DFT results

The point defect S_In in In₂GeS₄ (Pnma, No. 62) (site 4c at 0.07 0.25 0.1) was studied in r²SCAN with HSE06 band edges (remark: further charges may be stable), where its transition level (1+/1-) above E_v equals 0.53 eV and its transition level (1+/1-) below E_c equals 0.77 eV.
Within r2SCAN, a hole trapped by its own lattice distortion in zircon-type LuVO₄ is found to have an energy gain upon self-trapping of 0.29 eV, a trap level above the valence band edge of 0.81 eV and a lattice deformation energy of 0.52 eV.
Pa(PO4)F2 (Pmmn) was studied in r²SCAN+rVV10, where its theoretical bandgap energy equals 3.6 eV.
The (101̄1) surface plane of BaZnGe (P6₃/mmc, No. 194) (terminated by a half-occupied layer of Ba, with Zn beneath) was studied in r2SCAN, where its WF equals 2.4 eV.
Within r2SCAN, the (010) surface plane of Ta₂O₅ (C2/m, No. 12) (Ta₂O₅-terminated, with Ta₂O₅ beneath) is found to have an outward displacement of the outermost Ta atoms relative to the slab centre of -0.06 angstrom.
The point defect V_O in orthorhombic perovskite SrZrO₃ (Pnma, No. 62) (site 4c at 0.48 0.25 0.57) was studied in HSE06 (remark: further charges may be stable), where its spectral width of the emission at room temperature (h⁺ capture, initial q = +1) equals 0.63 eV.
The (001) surface of CaRuZn (Imma) (ending in 2 Zn over Ca and, on the other side, ending in Ca over 2 Ru) was studied in r2SCAN, where its average surface energy of the two slab faces equals 1.22 J m-2 and its isotropic part of the mean tensile surface stress equals 1.9 N/m.
Within r²SCAN+U, a random mixed crystal of FeₓSc₁₋ₓF₃ (x = 0.75) (R3̄c, No. 167) is found to have a site-averaged size of the atomic-sphere spin moment on iron of 4.09 μB.
Within r²SCAN with HSE06 band edges, Br on O's site in rutile SnO2 (P42/mnm) (in the growth that favours it most) (remark: further charges may be stable) is found to have a ΔE_f(q = +1) with the Fermi energy at the VBM of 1.36 eV and a ΔE_f(q = 0) with the Fermi energy at the VBM of 4.17 eV.
Within r²SCAN with HSE06 band edges, the point defect Ge_In in pyrochlore In₂Ge₂O₇ (remark: further charges may be stable) is found to have a number of singly occupied orbitals in the +1 charge state of 0.00 and a number of singly occupied orbitals in the 0 charge state of 1.
Within r2SCAN, the (110) surface plane of CaMgSiO₄ olivine (SiO-terminated, with 2 O and O beneath, from the bulk band edges) is found to have an ionization energy of 6.9 eV.
A nearest-neighbor Si_In–S_As pair in CuAu-I ordered In₀.₅Ga₀.₅As (P4̄m2, No. 115) (an ordered alloy) was studied in r2SCAN, where its E(d = 4.8 Å) − E(nearest pair) for q = +2 (lowest found) equals -0.44 eV and its E(d = 4.91 Å) − E(nearest pair) for q = +2 (lowest found) equals -0.47 eV.
Within r2SCAN, the (201̄) surface plane of Ag₂CrO₂(PO₄) (C2/m, No. 12) (terminated by 2 Ag, with O beneath, from the bulk band edges) is found to have an electron affinity of 5.7 eV.
Within r2SCAN, the (201̄) surface plane of Bi₃In₅S₁₂ (C2/m, No. 12) (terminated by a half-occupied layer of In, with 2 S beneath) is found to have an energy of occupied surface states above the valence band maximum of 0.47 eV and a mean of the two principal surface stresses (tension positive) of 0.4 N/m.
The (110) surface plane of CaPt₂O₄ (P4₂/mmc, No. 131) (terminated by a half-occupied layer of CaO₂, with Pt and 2 O beneath) was studied in r2SCAN, where its outward displacement of the outermost O atoms relative to the slab centre equals 0.02 angstrom and its outward displacement of the outermost Ca atoms relative to the slab centre equals -0.36 angstrom.
Within r²SCAN+rVV10 with HSE06 band edges, the point defect Sn_In in KInBr₄ (Pnna, No. 52) (in the growth that favours it most) is found to have a ΔH_f (E_F = E_VBM + E_g/2) of 0.95 eV.
The (201̄) surface plane of NiTi₄S₈ (C2/m, No. 12) (Ni-terminated, with 4 S beneath) was studied in r2SCAN, where its WF equals 4.6 eV.
The (210) surface plane of Nb₂Si (Pnma, No. 62) (Si-terminated, with Nb beneath) was studied in r2SCAN, where its surface energy γ equals 2.3 J m-2.
The (001) surface of CrMnIr2 (P4/mmm) (ending in CrMn over 2 Ir and, on the other side, ending in 2 Ir over CrMn) was studied in r2SCAN, where its average surface energy of the two slab faces equals 2.76 J m-2 and its isotropic part of the mean tensile surface stress equals 1.2 N/m.
The point defect V_In in ordered In₁.₅Ga₀.₅O₃ (Ia3̄, No. 206) was studied in r²SCAN with HSE06 band edges, where its number of singly occupied orbitals in the +3 charge state equals 0.00, its number of singly occupied orbitals in the +2 charge state equals 1, its number of singly occupied orbitals in the +1 charge state equals 0.00, its number of singly occupied orbitals in the 0 charge state equals 1, its number of singly occupied orbitals in the -1 charge state equals 0.00 and its number of singly occupied orbitals in the -2 charge state equals 1.
Within r2SCAN, the (100) surface plane of Ba₄Nb₁₄O₂₃ (Cmmm, No. 65) (Ba₂Nb₃O₈-terminated, with Nb₈O₇ beneath) is found to have an outward displacement of the outermost Nb atoms relative to the slab centre of 0.00 angstrom and an outward displacement of the outermost Ba atoms relative to the slab centre of -0.20 angstrom.
The point defect Cdᵢ in zinc-blende CdTe (F4̄3m, No. 216) was studied in HSE06 (remark: further charges may be stable), where its double donor level (2+/1+) above E_v equals 1.39 eV, its double donor level (2+/1+) below E_c equals 0.19 eV, its donor level (1+/0) above E_v equals 1.44 eV and its donor level (1+/0) below E_c equals 0.14 eV.
Within r2SCAN, the (011̄1) surface plane of Pt₂Al₃ (P3̄m1, No. 164) (Al-terminated, with Pt beneath) is found to have a mean of the two principal surface stresses (tension positive) of 0.7 N/m.
The (100) surface of LaMg2Ni2 (C2/m) (ending in La over Mg) was studied in r2SCAN, where its WF equals 2.6 eV.